Calculated properties

crystal  symmetry  system  experimental value  method  remark  calculated band gap [eV]
NbLa₂AsO₈  No. 119  (100) biaxial strain, ε∥ = +2%, ε⊥ = 0  -  evGW@r²SCAN  -  7.63
K-Ba-Hg-Bi compound KBaHgBi  No. 216  -  -  DFT-r2SCAN  -  0.96
InBa₂PO₆  No. 225  -  -  HISS+SOC  -  3.57
lithium sodium indium chloride (Li₂NaInCl₆)  No. 146  (101̄0) biaxial strain, ε = -0.8%  -  DFT-PBEsol  -  3.66
TiGeO4  Pmc21  -  -  DFT-HSE06  -  4.48
cobalt nitride (Co₂N)  No. 58  (001) biaxial strain, ε∥ = +2.4%, ε⊥ = 0  -  PBEsol+DMFT  -  0.00
ScIn3  Fm-3m  -  -  WC  -  0.00
Cu₄Ca₂Te₃Se  No. 8  at 6 GPa  -  DFT-PBEsol  -  0.42
InCdBiBr4Cl2  C2  -  -  DFT-HSE06  -  3.58
bismuth niobium oxide (BiNbO₄)  No. 15  -  BiNbO4 (phase not stated): band gap 2.6 eV  DFT-HSE06  -  3.76
ferroelectric orthorhombic HfO₂  -  uniaxial strain ∥ [010]: -2%  unstrained HfO2 (monoclinic, P21/c): band gap 5.7 eV  DFT-r2SCAN  -  4.97
HgBa₂S₂Br₂  No. 12  -  -  DFT-HSE06  -  3.99
Pd₃Pt₃GeSi₂  No. 189  -  -  HSE03+SOC  -  0.00
SrCs₂Ge₂Se₂S₂  No. 12  -  -  DD-PBE0  -  1.58
Al₃GaP₃Sb  No. 38  -  -  DFT-PBEsol  doubtful: the gap is so narrow that the bands may be crossed or inverted  0.13
strontium ruthenium iridium selenide (SrRuIrSe₆)  No. 149  -  -  DFT-HSE06  -  0.00
ZrSi₂C₃  No. 44  uniaxial strain ∥ [010]: +3%, transverse dimensions constant  -  sX-LDA  -  0.80
W-Ag-Ga compound WAgGa  No. 129  -  -  DFT-r2SCAN  -  0.00
magnesium selenide (MgSe₂)  No. 58  -  -  mTASK  -  2.41
Al-Sc-Zn compound Al₂ScZn  No. 216  lattice parameters set to Mg₂ScZn values  -  HISS+SOC  -  0.00
zirconium tungsten silicide (ZrW₂Si₂)  No. 127  -  -  WC  -  0.00
SnPbTeSe  No. 11  -  -  DFT-r2SCAN  -  0.43
NiP₂O₆  No. 12  lattice parameters set to NiV₂O₆ values  -  DFT-HSE06  doubtful: this method may have relaxed the cell to another structure than the given one  4.27
Ta-Pt compound TaPt₄  No. 87  -  -  HSEsol  -  0.00